First-principles data

When Ti at the Al position (TiAl) in AlN (q = 0, S = 1/2, approximate Cs symmetry) is calculated with HSE06, the net spin on all the Al atoms is 0.05 electrons, the net spin on all the N atoms is 0.08 electrons and the net spin on all the Ti atoms is 0.87 electrons.
When Ge on Al's site next to Ge on Al's site in α-Al2O3 in R-3c (charge -1, spin 1/2, about C1 symmetry) is calculated with HSE06 (remark: this charge is never the stable one), the net spin on all the Al atoms is 0.01 electrons, the net spin on all the Ge atoms is 0.41 electrons and the net spin on all the O atoms is 0.58 electrons.